Computed values

CaFeOTe in P21/m, on the lattice of CaFeOSe
functional: DFT-PBEsol
maximum phonon frequency at Γ (simulation cell): 541.2 cm-1

HgZn3Se2Te2 in R3m, +2% uniaxial strain along [1-100]
functional: DFT-r2SCAN
mean atomic volume: 27 Å³/atom

ZrAuIn in P-6m2
functional: DFT-PBEsol
remark: doubtful: the cell's symmetry or starting geometry may have kept it from a lower structure
N(E) within ~0.4 eV of E_F: 0.601 states/eV per atom
maximum phonon frequency at Γ (simulation cell): 205.5 cm-1

zinc monoxide in P63mc, -1% biaxial strain in the (11-20) plane
functional: DFT (LDA)
theoretical minimum direct energy gap: 0.861 eV
measured: unstrained ZnO (wurtzite, P63mc): band gap = 3.37 eV (bulk)

LiLuSiCO6 in R3
functional: WC
remark: doubtful: the cell and its end members may not have kept one structure
formation energy referenced to the R-3 phases of LiLuC2O6 and LiLuSi2O6: 140.8 meV/atom

InGa3TeSe2S in Cm
functional: rVV10
directional harmonic mean hole mass ⟨1/m_h*⟩⁻¹: 0.271 m0
VRH shear modulus G: 14.74 GPa
modulus of elasticity (Hill average): 37.59 GPa
maximum phonon frequency at Γ (simulation cell): 281.6 cm-1
formation energy referenced to the Cm phases of In4TeSe2S and Ga4TeSe2S: 8.484 meV/atom
isotropic Poisson ratio (VRH): 0.275

Pd5AgS in P4/mmm
functional: DFT-PBEsol
VRH shear modulus G: 48.19 GPa
modulus of elasticity (Hill average): 132.3 GPa
C11: 226.7 GPa
C12: 167.6 GPa
C13: 130.4 GPa
C33: 252.7 GPa

dipotassium ditelluride in Pbam, -1.6% biaxial strain in the (001) plane
functional: DFT (LDA)
strain energy: 2.205 meV/atom
direction-averaged in-plane stress σ_ip (positive for tension): -0.702 GPa

Ti3Ni2Ga in P4/mmm
functional: DFT (LDA)
mean atomic volume: 13 Å³/atom

ordered Mg0.5Zn0.5O in I41/amd, -2.4% uniaxial strain along [001]
functional: PET-MAD-S 1.6 (machine-learned potential)
strain energy: 3.293 meV/atom
σ (uniaxial, tension positive): -4.813 GPa

silver(I) cyanide in R3m
functional: HSE06+D3
lowest zone-center optical phonon frequency (negative if imaginary): 146.1 cm-1

Au2AgZn in Fm-3m, at 16 GPa
functional: DFT-HSE06
N(E) within ~0.2 eV of E_F: 0.214 states/eV per atom
⟨v_F⟩: 16.72 10⁵ m/s